MoCl3 adsorbed on the (110) facet of tetragonal-phase MoSi2 terminated by molybdenum and silicon by RPBE//rev-vdW-DF2 (remark: the same calculation in rev-vdW-DF2 missed its lab check) → adsorption energy, with more negative values meaning stronger binding -3.10 eV, E_f [reference phases: Mo(s), HCl(g), H2(g)] -2.52 eV
quartz (silica) (P3221), C substitutional on Si adjacent to H at an interstitial site, charge +1, C1 symmetry, local vibrational mode: the 3rd highest of 6 by PBEsol at r²SCAN's lattice (remark: its lab check passed, but had no case like this) → ω_harm 1489 cm⁻¹
reaction Co(iPr-amd)2* → Co(CH3CH(CH2)NC(CH3)NCH(CH3)CH3)(iPr-amd)* + H* on Co/Si-terminated CoSi(100), iPr-amd: N,N'-diisopropylacetamidinate by r²SCAN+rVV10//rev-vdW-DF2 (remark: this method puts whole depositions too far uphill; the energy of spin polarization is rev-vdW-DF2's; close to its periodic image, so may depend on the cell's size; may be bound too weakly, as this method favours another spin; the slab's lower magnetic state isn't used) → energy of reaction with all species adsorbed separately -0.29 eV
heavily Si-doped In2O3 (Ia-3) with 3.12% substitution on the In sublattice (9.5×10²⁰ cm⁻³), periodic supercell, dopant charge state q = 0, site next to 6 O, undoped r2SCAN cell parameters, site point group -3, SOC not included by LAK on r²SCAN geometries (remark: not checked against measurements; another form is close in energy, and other methods may prefer it) → electron Fermi energy referenced to the conduction band edge 1.164 eV